Simulation summary

An Al atom (bonded to 5 O at 1.77 to 2.09 Å; 4.6 Å from the defect's centre; 1.8 Å into the amorphous Al2O3 from the interface) at interstitial H (charge +1; 0.1 Å into the amorphous Al2O3 from the interface) in a stack of bilayer of a-Al2O3 on top of a-SiO2 was studied in HSE06 (remark: one small model of the interface; includes a wider rearrangement of the stack), where its Al IAO charge (ground state) equals 1.33 e.
Within HSE06, an Al atom (bonded to 4 O at 1.74 to 1.85 Å; 3.2 Å from the defect's centre; 1.0 Å into the amorphous Al2O3 from the interface) at an O vacancy with added H (charge +3; 0.4 Å into the amorphous InGaZnO4 from the interface) in a stack of bilayer of a-Al2O3 on top of a-InGaZnO4 (remark: one small model of the interface; includes a wider rearrangement of the stack; an unsure alignment; atoms move off their sites; the passivant doesn't stay bonded at the defect) is found to have an Al IAO charge (ground state) of 1.32 e.